First-principles data

When SiTeS (P2₁/c, no. 14) is calculated with r2SCAN+rVV10 with independent particles and HSE06's gap, at long wavelengths, the static birefringence Δn (IPA) is 0.267 and the independent-particle refractive index in the long-wavelength limit is 2.47. We ran r2SCAN with independent particles and HSE06's gap, at long wavelengths on SiSe (silicon monoselenide) (Pnma, no. 62) and found that its static birefringence Δn (IPA) is 0.289 and its independent-particle refractive index in the long-wavelength limit is 3.76. We ran r2SCAN with independent particles and HSE06's gap, at long wavelengths on Ba₂Sr₂CaTi₅O₁₅ (Pm, no. 6) and found that its static birefringence Δn (IPA) is 0.038 and its independent-particle refractive index in the long-wavelength limit is 2.19. We ran r2SCAN with independent particles and HSE06's gap, at long wavelengths on Ca₃Sn₂O₇ (Cmc2₁, no. 36) and found that its static birefringence Δn (IPA) is 0.006 and its independent-particle refractive index in the long-wavelength limit is 1.87. When A-site-ordered perovskite NdCu₃Fe₄O₁₂ is calculated with r2SCAN+U with independent particles and r2SCAN+U's gap, at long wavelengths, the static birefringence Δn (IPA) is 0.000 and the independent-particle refractive index in the long-wavelength limit is 3.28. We ran r2SCAN+rVV10 with independent particles and HSE06's gap, at long wavelengths on Ag2HgSiSe2S2 (C2) and found that its static birefringence Δn (IPA) is 0.069 and its independent-particle refractive index in the long-wavelength limit is 2.69. We ran r2SCAN+rVV10 with independent particles and HSE06's gap, at long wavelengths on InTeS (P21/c) and found that its static birefringence Δn (IPA) is 0.458 and its independent-particle refractive index in the long-wavelength limit is 3.27. We ran r2SCAN+U with independent particles and r2SCAN+U's gap, at long wavelengths on CaMnSnO4 (Imma) and found that its static birefringence Δn (IPA) is 0.036 and its independent-particle refractive index in the long-wavelength limit is 1.93.